amorphous indium-gallium oxide (1:1 In:Ga), Ga atom (neighbours O at 1.89, 1.90, 1.92 and 1.92 Å; H at 1.74 Å; nearest metal In at 2.97 Å; 1.74 Å from the defect) at interstitial H (charge -1; as H on metal; nearest metals Ga at 1.7 Å, In at 1.9 Å, Ga at 2.9 Å, Ga at 3.0 Å and In at 3.5 Å)
functional: LAK ΔSCF on r2SCAN geometries
remark: not checked against measurements; a learned potential made the glass; usually not the lowest form at this charge; without the cell's charged background, about 0.2 eV higher per unit of positive charge
XPS chemical shift ΔEb of the Ga 2p level relative to its mean in the defect-free film: -0.66 eV

amorphous In-Ga-Zn oxide (In:Ga:Zn = 3:2:1), Ga atom (neighbours O at 1.86, 1.87 and 1.88 Å; H at 1.57 Å; nearest metal Zn at 3.15 Å; 1.57 Å from the defect) at an O vacancy with one H 3.5 Å away (charge -1; as H on metal; the missing O was bonded to 1 Ga and 3 Zn; the metals nearest to the vacant site are Zn at 1.5 Å, Ga at 1.7 Å, Zn at 2.0 Å, In at 3.3 Å and Ga at 3.5 Å)
functional: HSE06 ΔSCF on r2SCAN geometries
remark: not checked against measurements; a learned potential made the glass; metals trap two of the electrons, and in HSE06 such forms are almost never as stable as charge +1; without the cell's charged background, about 0.2 eV higher per unit of positive charge
XPS chemical shift ΔEb of the Ga 2p level relative to its mean in the defect-free film: -0.24 eV

non-crystalline In–Ga–Zn oxide with [In]:[Ga]:[Zn] = 1:4:1, Ga atom (neighbours O at 1.81, 1.85, 1.90 and 2.02 Å; nearest metal Ga at 3.15 Å; 1.64 Å from the defect) at an O vacancy (charge +2; the missing O was bonded to 3 Ga; nearest metals Ga at 1.6 Å, Ga at 2.3 Å, Ga at 3.0 Å, Ga at 3.2 Å and Ga at 3.3 Å)
functional: r2SCAN ΔSCF
remark: not checked against measurements; a learned potential made the glass; includes a lasting rearrangement of the glass; without the cell's charged background, about 0.2 eV higher per unit of positive charge
XPS chemical shift ΔEb of the Ga 2p level relative to its mean in the defect-free film: 0.35 eV

amorphous In-Ga oxide (In:Ga = 1:5), Ga atom (neighbours O at 1.88, 1.90, 1.94, 1.95 and 1.96 Å; nearest metal Ga at 2.91 Å; 2.62 Å from the defect) at interstitial H (charge +1; as a hydroxyl; nearest metals Ga at 2.3 Å, Ga at 2.5 Å, Ga at 2.6 Å, Ga at 2.7 Å and Ga at 2.9 Å)
functional: HSE06 ΔSCF on r2SCAN geometries
remark: not checked against measurements; a learned potential made the glass; without the cell's charged background, about 0.2 eV higher per unit of positive charge
XPS chemical shift ΔEb of the Ga 2p level relative to its mean in the defect-free film: 0.20 eV

amorphous InGaZnO₄ cooled from the melt at 3 K/ps, Ga atom (with a share of the trapped electrons; neighbours O at 1.83 and 1.90 Å; H at 1.65 Å; nearest metal In at 2.86 Å; 1.37 Å from the defect) at an O vacancy with one H 2.3 Å away (charge -1; as H on metal; the missing O was bonded to 2 In and 1 Ga; the metals nearest to the vacant site are Ga at 1.4 Å, In at 1.8 Å, In at 2.2 Å, Ga at 3.3 Å and Zn at 3.5 Å)
functional: HSE06 ΔSCF on r2SCAN geometries
remark: not checked against measurements; a learned potential made the glass; metals trap two of the electrons, and in HSE06 such forms are almost never as stable as charge +1; without the cell's charged background, about 0.2 eV higher per unit of positive charge
XPS chemical shift ΔEb of the Ga 2p level relative to its mean in the defect-free film: -0.37 eV

wurtzite GaN (space group P63mc), Hg on Ga's site, charge -1, atom: Ga with 4 N at 1.89 to 1.96 Å, 3.2 Å from the defect
functional: HSE06 ΔSCF on r2SCAN geometries
remark: such values missed their lab check, which had only other elements
Ga 2p core-level binding energy shift from the defect-free crystal: -0.52 eV

amorphous indium-gallium oxide (1:2 In:Ga), Ga atom (neighbours O at 1.87, 1.92, 1.98 and 2.13 Å; H at 1.63 Å; nearest metal Ga at 3.11 Å; 1.63 Å from the defect) at interstitial H (charge -1; as H on metal; nearest metals Ga at 1.6 Å, Ga at 2.0 Å, Ga at 2.9 Å, Ga at 3.0 Å and In at 3.1 Å)
functional: r2SCAN ΔSCF
remark: not checked against measurements; a learned potential made the glass; usually not the lowest form at this charge; without the cell's charged background, about 0.2 eV higher per unit of positive charge
XPS chemical shift ΔEb of the Ga 2p level relative to its mean in the defect-free film: -0.42 eV

amorphous gallium-zinc oxide (1:5 Ga:Zn), Ga atom (neighbours O at 1.82, 1.84 and 1.85 Å; H at 1.64 Å; nearest metal Zn at 2.89 Å; 1.64 Å from the defect) at an O vacancy holding one H (charge +1; as H on metal; the missing O was bonded to 1 Ga and 3 Zn; nearest metals Ga at 1.7 Å, Zn at 2.0 Å, Zn at 2.3 Å, Zn at 2.4 Å and Zn at 3.4 Å)
functional: r2SCAN ΔSCF
remark: not checked against measurements; a learned potential made the glass; without the cell's charged background, about 0.2 eV higher per unit of positive charge
XPS chemical shift ΔEb of the Ga 2p level relative to its mean in the defect-free film: 0.16 eV

amorphous gallium-zinc oxide (5:1 Ga:Zn), Ga atom (with a share of the trapped electrons; neighbours O at 1.90, 1.91, 1.97 and 2.34 Å; nearest metal Ga at 2.65 Å; 1.53 Å from the defect) at an O vacancy (charge 0; the missing O was bonded to 3 Ga; nearest metals Ga at 1.5 Å, Ga at 1.6 Å, Ga at 2.2 Å, Ga at 3.1 Å and Zn at 3.5 Å)
functional: LAK ΔSCF on r2SCAN geometries
remark: not checked against measurements; a learned potential made the glass
XPS chemical shift ΔEb of the Ga 2p level relative to its mean in the defect-free film: -0.26 eV

non-crystalline In–Ga–Zn oxide with [In]:[Ga]:[Zn] = 1:3:2, Ga atom (with a share of the trapped electrons; neighbours O at 1.84, 1.95 and 2.05 Å; nearest metal Zn at 2.45 Å; 1.38 Å from the defect) at an O vacancy (charge 0; the missing O was bonded to 1 Ga and 3 Zn; nearest metals Zn at 1.2 Å, Ga at 1.4 Å, Zn at 3.0 Å, Zn at 3.2 Å and Ga at 3.2 Å)
functional: HSE06 ΔSCF on r2SCAN geometries
remark: not checked against measurements; a learned potential made the glass; includes a lasting rearrangement of the glass
XPS chemical shift ΔEb of the Ga 2p level relative to its mean in the defect-free film: -0.70 eV

non-crystalline In–Ga–Zn oxide with [In]:[Ga]:[Zn] = 1:2:1, Ga atom (neighbours O at 1.85, 1.96, 1.97 and 2.19 Å; H at 1.60 Å; nearest metal Ga at 3.04 Å; 1.6 Å from the defect) at interstitial H (charge -1; as H on metal; nearest metals Ga at 1.6 Å, Zn at 2.1 Å, In at 2.8 Å, Zn at 3.0 Å and Zn at 3.2 Å)
functional: r2SCAN ΔSCF
remark: not checked against measurements; a learned potential made the glass; usually not the lowest form at this charge; without the cell's charged background, about 0.2 eV higher per unit of positive charge
XPS chemical shift ΔEb of the Ga 2p level relative to its mean in the defect-free film: -0.29 eV

gallium phosphide, Rh_Ga defect, charge +2, atom: Ga with 4 P at 2.35 to 2.42 Å, 3.8 Å from the defect
functional: HSE06 ΔSCF on r2SCAN geometries
remark: such values missed their lab check, which had only other elements; one k-point can split like atoms by about 0.3 eV
Ga 2p core-level binding energy shift from the defect-free crystal: 0.51 eV

non-crystalline In–Ga–Zn oxide with [In]:[Ga]:[Zn] = 1:3:6, Ga atom (neighbours O at 1.80, 1.80 and 1.81 Å; H at 1.67 Å; nearest metal Ga at 3.05 Å; 1.67 Å from the defect) at an O vacancy holding two H (charge 0; as two H on metals; the missing O was bonded to 2 Ga and 1 Zn; nearest metals Ga at 1.8 Å, Ga at 1.9 Å, Zn at 2.5 Å, Ga at 2.6 Å and Zn at 3.2 Å)
functional: r2SCAN ΔSCF
remark: not checked against measurements; a learned potential made the glass
XPS chemical shift ΔEb of the Ga 2p level relative to its mean in the defect-free film: 0.12 eV

amorphous Ga₂O₃ (a-Ga₂O₃), Ga atom (with a share of the trapped electrons; neighbours O at 1.89, 1.92 and 1.98 Å; nearest metal Ga at 2.50 Å; 4.75 Å from the defect) at interstitial H (charge -1; as a hydroxyl; nearest metals Ga at 2.4 Å, Ga at 2.4 Å, Ga at 2.9 Å, Ga at 3.3 Å and Ga at 3.4 Å)
functional: HSE06 ΔSCF on r2SCAN geometries
remark: not checked against measurements; a learned potential made the glass; metals trap two of the electrons; includes a lasting rearrangement of the glass; without the cell's charged background, about 0.2 eV higher per unit of positive charge
XPS chemical shift ΔEb of the Ga 2p level relative to its mean in the defect-free film: -0.61 eV

GaN capped with SiO₂ on its polar surfaces, Ga atom (bonded to 3 N at 2.01 to 2.04 Å and 1 Si at 2.48 Å; 1.8 Å from the defect's centre; 0.5 Å into the GaN from the interface at the Ga face (0001) of GaN) at an O vacancy (charge 0; 0.7 Å into the amorphous SiO2 from the interface at the Ga face (0001) of GaN) in a stack
functional: HSE06 ΔSCF
remark: atoms' shifts narrowly missed their lab check; one small model of the interface
Ga 2p XPS peak shift towards higher binding energy from the mean peak position inside defect-free GaN: -0.37 eV

amorphous Ga-Zn oxide (Ga:Zn = 2:1), Ga atom (with a share of the trapped electrons; neighbours O at 1.87, 1.91 and 1.91 Å; nearest metal Ga at 2.52 Å; 2.47 Å from the defect) at interstitial H (charge -1; as a hydroxyl; nearest metals Zn at 2.3 Å, Ga at 2.5 Å, Ga at 3.1 Å, Zn at 3.4 Å and Ga at 3.4 Å)
functional: r2SCAN ΔSCF
remark: not checked against measurements; a learned potential made the glass; metals trap two of the electrons; without the cell's charged background, about 0.2 eV higher per unit of positive charge
XPS chemical shift ΔEb of the Ga 2p level relative to its mean in the defect-free film: -0.63 eV

amorphous indium-gallium oxide (2:1 In:Ga), Ga atom (with a share of the trapped electrons; neighbours O at 1.90, 1.96, 2.02 and 2.07 Å; nearest metal In at 2.71 Å; 4.5 Å from the defect) at interstitial H (charge -1; as a hydroxyl; nearest metals Ga at 2.3 Å, Ga at 2.4 Å, In at 2.6 Å, In at 2.8 Å and Ga at 3.0 Å)
functional: r2SCAN ΔSCF
remark: not checked against measurements; a learned potential made the glass; it may ionize in a larger cell; metals trap two of the electrons, and in HSE06 such forms are almost never as stable as charge +1; includes a lasting rearrangement of the glass; without the cell's charged background, about 0.2 eV higher per unit of positive charge
XPS chemical shift ΔEb of the Ga 2p level relative to its mean in the defect-free film: -0.40 eV

gallium arsenide, nearest-neighbor Ga_As–Te_As pair, charge -1, atom: Ga with 4 Ga at 2.35 to 2.36 Å, part of the defect
functional: HSE06 ΔSCF on r2SCAN geometries
remark: such values missed their lab check, which had only other elements; one k-point can split like atoms by about 0.3 eV
Ga 2p core-level binding energy shift from the defect-free crystal: -2.05 eV

non-crystalline In–Ga–Zn oxide with [In]:[Ga]:[Zn] = 2:3:1, Ga atom (neighbours O at 1.81, 1.84, 1.84 and 1.94 Å; nearest metal Ga at 2.71 Å; 2.72 Å from the defect) at an O vacancy (charge +2; the missing O was bonded to 2 Ga and 1 Zn; nearest metals Zn at 2.2 Å, In at 2.5 Å, Ga at 2.7 Å, Ga at 3.0 Å and Zn at 3.2 Å)
functional: r2SCAN ΔSCF
remark: not checked against measurements; a learned potential made the glass; without the cell's charged background, about 0.2 eV higher per unit of positive charge
XPS chemical shift ΔEb of the Ga 2p level relative to its mean in the defect-free film: 0.46 eV

amorphous In-Ga-Zn oxide (In:Ga:Zn = 3:1:1), Ga atom (with a share of the trapped electrons; neighbours O at 1.89, 1.91 and 1.93 Å; nearest metal Zn at 2.43 Å; 4.11 Å from the defect) at interstitial H (charge -1; as a hydroxyl; nearest metals In at 2.6 Å, Zn at 2.8 Å, In at 2.8 Å, In at 2.9 Å and In at 3.0 Å)
functional: r2SCAN ΔSCF
remark: not checked against measurements; a learned potential made the glass; it may ionize in a larger cell; metals trap two of the electrons, and in HSE06 such forms are almost never as stable as charge +1; includes a lasting rearrangement of the glass; without the cell's charged background, about 0.2 eV higher per unit of positive charge
XPS chemical shift ΔEb of the Ga 2p level relative to its mean in the defect-free film: -0.69 eV

amorphous gallium-zinc oxide (1:1 Ga:Zn), Ga atom (neighbours O at 1.93, 1.94, 1.99 and 2.11 Å; H at 1.55 Å; nearest metal Ga at 2.83 Å; 1.55 Å from the defect) at interstitial H (charge -1; as H on metal; nearest metals Ga at 1.5 Å, Zn at 2.1 Å, Ga at 2.7 Å, Zn at 2.9 Å and Ga at 3.1 Å)
functional: LAK ΔSCF on r2SCAN geometries
remark: not checked against measurements; a learned potential made the glass; usually not the lowest form at this charge; without the cell's charged background, about 0.2 eV higher per unit of positive charge
XPS chemical shift ΔEb of the Ga 2p level relative to its mean in the defect-free film: -0.44 eV

amorphous indium-gallium oxide (3:1 In:Ga), Ga atom (neighbours O at 1.89, 1.89, 1.91 and 1.99 Å; H at 1.86 Å; nearest metal In at 3.10 Å; 1.86 Å from the defect) at an O vacancy holding two H (charge +2; as one H on metal and a hydroxyl; the missing O was bonded to 3 In and 1 Ga; nearest metals Ga at 2.0 Å, In at 2.1 Å, In at 2.2 Å, In at 2.4 Å and In at 3.6 Å)
functional: HSE06 ΔSCF on r2SCAN geometries
remark: not checked against measurements; a learned potential made the glass; without the cell's charged background, about 0.2 eV higher per unit of positive charge
XPS chemical shift ΔEb of the Ga 2p level relative to its mean in the defect-free film: 0.30 eV

amorphous SiO2 on amorphous InGaZnO4 (model 2), Ga atom (bonded to 4 O at 1.75 to 1.94 Å; 3.3 Å from the defect's centre; 4.8 Å into the amorphous InGaZnO4 from the interface) at an O vacancy with added H (charge +3; 2.4 Å into the amorphous InGaZnO4 from the interface) in a stack
functional: HSE06 ΔSCF
remark: atoms' shifts narrowly missed their lab check; one small model of the interface; includes a wider rearrangement of the stack; an unsure alignment; atoms move off their sites; the passivant doesn't stay bonded at the defect
Ga 2p core-level shift with respect to the mean binding energy in the interior of a-InGaZnO₄ without the defect: 0.73 eV

amorphous gallium-zinc oxide (1:2 Ga:Zn), Ga atom (with a share of the trapped electrons; neighbours O at 1.90, 1.93 and 1.98 Å; nearest metal Zn at 2.46 Å; 1.5 Å from the defect) at an O vacancy (charge 0; the missing O was bonded to 1 Ga and 2 Zn; nearest metals Ga at 1.5 Å, Zn at 1.5 Å, Zn at 1.9 Å, Ga at 3.0 Å and Zn at 3.3 Å)
functional: r2SCAN ΔSCF
remark: not checked against measurements; a learned potential made the glass
XPS chemical shift ΔEb of the Ga 2p level relative to its mean in the defect-free film: -0.47 eV